Calculated properties

ZB GaAs, antisite arsenic on the gallium sublattice adjacent to beryllium incorporated on the gallium sublattice, charge 0, spin 1/2, about Cs symmetry, nucleus: As with 3 Ga at 2.46 to 2.47 Å and 1 As at 2.58 Å, with the most spin
functional: HSE06
remark: the isotropic part lacks core polarization; in a test radical the isotropic part was over 25% off the all-electron value
principal HFCC A(⁷⁵As), smallest in magnitude: 189 MHz
⁷⁵As hyperfine principal component A2 (ordered by magnitude): 190 MHz
⁷⁵As principal hyperfine coupling constant of largest magnitude: 395 MHz